{"formula": "Co2Pt", "sg": "Cm", "xc": "BEEF-vdW", "magnetic moment per atom [Bohr magnetons per atom]": 1.31}
{"formula": "CaPRh", "sg": "P4_2/mmc", "xc": "DFT (PBEsol)", "real refractive index (193 nm)": 1.725, "optical constant k at λ = 193 nm": 1.451}
{"formula": "Al2Au3PdZr2", "sg": "P3m1", "xc": "MACE-MPA-0 (machine-learned potential)", "compression modulus [GPa]": 133}
{"formula": "Cd2N3Ta", "sg": "C2/m", "case": "+1.6% uniaxial deformation along [100]", "xc": "r2SCAN meta-GGA", "remark": "doubtful", "electron band mass [m₀]": 0.30}
{"formula": "GeSi2C3", "sg": "P3m1", "xc": "r2SCAN+rVV10", "DOS near EF (about ±0.2 eV) [states/eV per atom]": 0.232}
{"formula": "BC3Ta3", "sg": "Imm2", "xc": "PET-OMat-S (machine-learned potential)", "formation energy from the elements [eV/atom]": -0.13}
{"formula": "C2GaMo3", "sg": "P6_3/mmc", "xc": "LDA (VWN)", "DOS near EF (about ±0.4 eV) [states/eV per atom]": 0.673}
{"formula": "InSc2Se4Tl", "sg": "P2/m", "xc": "PET-MAD-S 1.6 (machine-learned potential)", "volume per atom [A^3/atom]": 25.9}